First-principles data

| crystal | space group | case | functional | calculated band gap [eV] |
|---|---|---|---|---|
| SnCO4 | C2 | - | HSE06@PBE | 3.9 |
| MgSnO$_2$ | P4mm, No. 99 | - | LDA | 1.4 |
| Mo$_3$VS$_7$Se | Cm, No. 8 | strained +3.38% in shear between [001] and [010] | GFN1-xTB (tight binding) | 0.0 |
| MgCdSSe | P3m1 | -0.8% biaxial strain in the (10-10) plane | HSE06@PBE | 2.2 |